r2SCAN run on CaSc₄Pd₅ [No. 123], (101) slab, outermost layer half a layer of CaPd, subsurface ScPd finished: E_surf = 1.5 J/m²
r2SCAN run on brannerite-type MgV2O6 [C2/m], (010) surface, ending in MgV2O6 over MgV2O6 finished: E_surf = 0.9 J/m²
r2SCAN run on CoNi₂ [No. 71], (011) slab, outermost layer half a layer of Co, subsurface Ni finished: E_surf = 2.8 J/m²
r²SCAN+rVV10 run on stannous iodide (SnI₂) [No. 12], (001) slab, outermost layer half a layer of Sn, subsurface I finished: E_surf = 0.2 J/m²
r2SCAN run on Cs2GaH3P4O14 [P21/c], (001) surface, ending in O over H finished: E_surf = 0.3 J/m²
r²SCAN+rVV10 run on Ba₅Hf₄S₁₃ [No. 139], (102) slab, outermost layer BaS, subsurface HfS₂ finished: E_surf = 0.8 J/m²
r2SCAN run on CaPdF₄ [No. 140], (001) slab, outermost layer half a layer of Pd, subsurface 2 F finished: E_surf = 0.5 J/m²
r2SCAN run on BiScMoO₆ [No. 163], (10-12) slab, outermost layer 2 O, subsurface O finished: E_surf = 0.5 J/m²
r²SCAN+rVV10 run on Ge2Te3 [P-31m], (10-10) surface, ending in 2 Te over Ge finished: E_surf = 0.3 J/m²
r²SCAN+U run on Rb₂Mn₃O₄ [No. 15], (010) slab, outermost layer 2 Rb (out of Rb₂Mn₂O₂), subsurface 2 O, Mn₂O₂ (out of Rb₂Mn₂O₂) and Mn (remark: The ionisation energy lies outside the usual range, so it may be wrong) finished: E_surf = 0.5 J/m²
r2SCAN run on La2BiCuS5 [Pnma], (100) surface, ending in S over Bi finished: E_surf = 0.7 J/m²
r2SCAN run on Pd2HfIn [Fm-3m], (111) surface, ending in half a plane of In over Pd finished: E_surf = 1.6 J/m²
r²SCAN+U run on AgV(SO₄)₂ [No. 148], (10-14) slab, outermost layer O, subsurface O and O finished: E_surf = 0.5 J/m²
r2SCAN run on SrMg2O3 [Immm], (011) surface, ending in half a plane of Sr over O finished: E_surf = 1.2 J/m²
r2SCAN run on ScPd5S [P4/mmm], (001) surface, ending in half a plane of S over 2 Pd finished: E_surf = 0.6 J/m²
r2SCAN run on Sc3Se4 [C2/m], (001) surface, ending in Se over Sc finished: E_surf = 0.5 J/m²
r2SCAN run on CaPt2Al2 [I4/mmm], (103) surface, ending in Al over Pt finished: E_surf = 1.2 J/m²
r2SCAN run on Sc₆RhTe₂ [No. 189], (10-10) slab, outermost layer Sc, subsurface Te finished: E_surf = 0.8 J/m²
r²SCAN+rVV10 run on BiSbTe [No. 62], (101) slab, outermost layer BiTe, subsurface Te finished: E_surf = 0.4 J/m²
r²SCAN+rVV10 run on Mg2Cd2TeSe3 [C2], (101) surface, ending in Mg over Cd2TeSe3 finished: E_surf = 0.5 J/m²
r²SCAN+rVV10 run on BaAg₂Te₂ [No. 62], (001) slab, outermost layer Te, subsurface Ag finished: E_surf = 0.7 J/m²
r2SCAN run on LaPd₄In₂ [No. 139], (101) slab, outermost layer 2 Pd, subsurface In finished: E_surf = 1.1 J/m²
r2SCAN run on Ta₃SiC₂ [No. 194], (0001) slab, outermost layer half a layer of Si, subsurface Ta finished: E_surf = 2.4 J/m²
r²SCAN+rVV10 run on CaAl2Si2-type BaCd₂As₂, (0001) slab, outermost layer Cd, subsurface As finished: E_surf = 0.7 J/m²